## SrPd2As2 (I4/mmm, No. 139)
DFT (r2SCAN) results
lattice parameter a: 4.391 Å
lattice parameter c: 10.313 Å
experiment: a = 4.383, c = 10.179 Å

## wurtzite Al0.75Sc0.25N with Ca on 2.08% of the cation sites and Si on 2.08% of the cation sites, stress-free, one quasi-random Al34Sc12SiCaN48 cell
DFT (LDA) results
remark: not checked against measurements
lattice parameter a: 3.208 Å
lattice constant c: 4.964 Å

## calcium- and silicon-codoped wurtzite AlN, with 8.33% and 8.33% of cation sites occupied, respectively, (0001) film at +2% biaxial strain, one quasi-random Al40Ca4Si4N48 cell
DFT (PBEsol) results
remark: not checked against measurements
lattice parameter a: 3.212 Å
lattice constant c: 4.965 Å

## GaN, layered hexagonal, buckling suppressed by constraint, Sc dopant on 33.3% of cation sites, clamped to the wurtzite phase's (0001) plane at +3% biaxial strain, one quasi-random Ga32Sc16N48 cell
DFT (PBEsol) results
remark: not checked against measurements
lattice parameter a: 3.398 Å
lattice constant c: 4.625 Å

## rutile TiO2 supercell (24 formula units) containing 1 oxygen vacancy and 2 Ga substituting for Ti, lowest arrangement found, stress-free, space group Amm2, the ideal rutile cell's axes a ≤ b
DFT (LDA) results
remark: not checked against measurements
lattice parameter a: 4.549 Å
unit-cell edge length b: 4.549 Å
lattice parameter c: 2.924 Å
volume per f.u.: 30.26 Å³
largest absolute difference between a cell angle and 90°: 0.6 °

## zinc blende GaN with Yb on 16.7% of the cation sites, stress-free, one quasi-random Ga40Yb8N48 cell
r2SCAN+rVV10 results
remark: not checked against measurements
lattice parameter a: 4.596 Å

## ZB AlN containing 4.17% dysprosium (cation basis), stress-free, one quasi-random Al46Dy2N48 cell
DFT (LDA) results
remark: not checked against measurements
lattice parameter a: 4.377 Å

## NbO (Pm-3m, No. 221)
DFT (r2SCAN) results
lattice parameter a: 4.217 Å
experiment: a = 4.211 Å (X-ray diffraction)

## beryllium- and titanium-codoped wurtzite AlN, with 12.5% and 12.5% of cation sites occupied, respectively, stress-free, one quasi-random Al36Be6Ti6N48 cell
DFT (r2SCAN) results
remark: not checked against measurements
lattice parameter a: 3.114 Å
lattice constant c: 4.904 Å

## w-AlN:Lu with Lu at 16.7% of cation sites, (0001) film at -1% biaxial strain, one quasi-random Al40Lu8N48 cell
DFT (LDA) results
remark: not checked against measurements
lattice parameter a: 3.157 Å
lattice constant c: 5.049 Å

## anatase TiO2, (112) film at -3% biaxial strain, space group C2/c, the ideal anatase cell's axes a ≤ b
r2SCAN+rVV10 results
remark: not checked against measurements
lattice parameter a: 3.758 Å
unit-cell edge length b: 3.758 Å
lattice parameter c: 9.387 Å
volume per f.u.: 33.05 Å³
largest absolute difference between a cell angle and 90°: 2.9 °

## half-Heusler MgCuSn
RPBE results
lattice parameter a: 6.316 Å
experiment: a = 6.262 Å (MgAgAs type)

## boron- and yttrium-codoped wurtzite AlN, with 8.33% and 8.33% of cation sites occupied, respectively, stress-free, one quasi-random Al40B4Y4N48 cell
DFT (PBEsol) results
remark: not checked against measurements
lattice parameter a: 3.143 Å
lattice constant c: 4.953 Å

## polar orthorhombic (Pca21) HfO2 with Ti on 6.25% of the cation sites, (111) film at +1% biaxial strain, one quasi-random Hf30Ti2O64 cell
r2SCAN+rVV10 results
remark: not checked against measurements
lattice parameter a: 5.253 Å
cell parameter b: 5.016 Å
lattice constant c: 5.043 Å

## sphalerite-type AlN with Zn and Ta occupying 4.17% and 2.08% of the cation sublattice, respectively, stress-free, one quasi-random Al45Zn2TaN48 cell
DFT (r2SCAN) results
remark: not checked against measurements
lattice parameter a: 4.390 Å

## CaHfO3 crystallized in a perovskite lattice, (001) film at -2% biaxial strain, space group P21/m, pseudocubic axes a ≤ b
r2SCAN+rVV10 results
remark: not checked against measurements
lattice parameter a: 3.897 Å
unit-cell edge length b: 3.897 Å
lattice parameter c: 4.032 Å
volume per f.u.: 61.20 Å³
mean interoctahedral B–X–B bond angle: 145.1 °
largest absolute difference between a cell angle and 90°: 1.9 °